H interstitial near the amorphous HfO2/amorphous InGa3Zn2O8 interface (1.9 Å inside a-InGa3Zn2O8 from interface 2, coordinated by 1 O (q = +1) or 1 In (q = -1)) was studied in r2SCAN meta-GGA (remark: one site in one model; shallow levels aren't counted; includes a wider rearrangement of the stack), where its stable charge across the gap of amorphous InGa3Zn2O8 equals 1 e.